First-principles data

* amorphous SiO₂ with 4.1 OH/nm², band of the Si-O stretch of OH bonded to Si (mixed with the motion of the slab's own bonds; one mode per cell) at the reacting site after the step O-H* + O-Hf(NEtMe)3* → (O)2Hf(NEtMe)2* + HNEtMe (earlier: Hf(NEtMe)4 binds at O-H and loses NEtMe as HNEtMe), 1.5 nm² cell: rev-vdW-DF2 (remark: one small patch, and a learned potential made the glass; the product may have lower forms) average bond length for the stretching mode 1.643 Å